According to DFT (r2SCAN), Al1 Mn1 Nb1 (space group P63/mmc, No. 194) has a D_calc of 6.171 g/cm³, an average distance from each atom to its closest neighbor of 2.627 Å, an a of 4.472 Å, a c of 5.433 Å and a Mn-site bond length averaged over the 11 nearest neighbours of 2.789 Å.
At the DFT (PBEsol) level, In1 O1 Sr3 (space group Pm-3m, No. 221) shows a D_calc of 4.800 g/cm³, an average distance from each atom to its closest neighbor of 2.786 Å, an a of 5.145 Å and a Sr-site bond length averaged over the 2 nearest neighbours of 2.572 Å.
According to DFT (r2SCAN), CuCoP (space group P4/nmm) has a D_calc of 7.197 g/cm³, an average distance from each atom to its closest neighbor of 2.234 Å, an a of 3.604 Å, a c of 5.453 Å and an avg. 1NN shell distance (Cu site) of 2.254 Å.
According to DFT (PBEsol), CaP2 (space group P21/m) has a D_calc of 2.903 g/cm³, an average distance from each atom to its closest neighbor of 2.482 Å, an a of 4.177 Å, a cell length b of 3.526 Å, a c of 8.112 Å and a β (conventional cell) of 102.4 degrees.